zinc-blende GaP (F-43m) by MPB, on r2SCAN with the gap of HSE06 (remark: the shortest wavelength that was tried) => minimum wavelength for anomalous GVD in a waveguide 622 nm
ordered Hf0.5Ti0.5O2 (I41/amd) by PBE0 => net magnetic moment μ 0.00 Bohr magnetons per atom
CaRb4O3 (Cc) by DD-r2SCANH with spin-orbit coupling => computed band gap 4.70 eV
NbScMg2O6 (R3) by DFT (r2SCAN) => density 4.28 g/cm^3, E_hull (compound itself excluded from the hull) 21 meV/atom, cohesive energy 6.29 eV atom⁻¹
ScTe2 (P-3m1) by r2SCAN+D4 => K0 26 GPa
Mn3Ni5Sn4 (P-3m1), (0001) surface by DFT (r2SCAN) => E_vac − EF 4.43 eV
InSbSe3 (Pnma) by a thermal average over PBEsol's bands (fitted to HSE06's, with spin-orbit coupling) => electron conductivity effective mass (HSE06) 0.369 m_0
PTO (Cmcm), (110) surface by DFT (r2SCAN) => surface energy 0.81 J/m2
TiMnBiO5 (Pbam), temperature: 300 by Boltzmann equation in r2SCAN+U (remark: without scattering by spins) => isotropically averaged lattice contribution to the thermal conductivity at room temperature (DFT+U, r2SCAN functional) 2.71 W/(m·K), smallest principal value of the lattice thermal conductivity tensor at room temperature from the Boltzmann transport equation with r²SCAN+U 2.29 W/(m·K), κ_lat anisotropy ratio (max/min) at room temperature from BTE calculations using r2SCAN with a Hubbard U correction 1.38
AuZnAgSiTe4 (I-4) by r2SCAN+rVV10 => formation enthalpy -0.16 eV atom⁻¹
yttrium fluoride (P-3c1) by hybrid DFT (HSE06) => computed band gap 10.02 eV
Bi3Te4 (R-3m) by vdW-DF-cx => density 8.03 g/cm^3, E_hull (compound itself excluded from the hull) 47 meV/atom, D(EF) 0.47 per eV per atom